With r²SCAN, we obtain for orthorhombic Ca$_{3}$ZnAl$_{4}$O$_{10}$ (space group Pca2$_{1}$) a mean Bader charge (Ca) of 1.62 e, a mean Bader charge (Zn) of 1.27 e, a mean Bader charge (Al) of 2.56 e and a mean Bader charge (O) of -1.64 e. With r²SCAN, we obtain for monoclinic NaHSO$_{4}$·H$_{2}$O (space group Cc) a mean Bader charge (Na) of 0.91 e, a mean Bader charge (H) of 0.64 e, a mean Bader charge (S) of 4.05 e and a mean Bader charge (O) of -1.37 e. With r²SCAN, we obtain for Ta3As (space group I-4) a mean Bader charge (Ta) of 0.53 e and a mean Bader charge (As) of -1.58 e. With r2SCAN+rVV10, we obtain for monoclinic Rb$_{3}$NpSe$_{4}$ (space group P2/c) a mean Bader charge (Rb) of 0.79 e, a mean Bader charge (Np) of 1.88 e and a mean Bader charge (Se) of -1.06 e.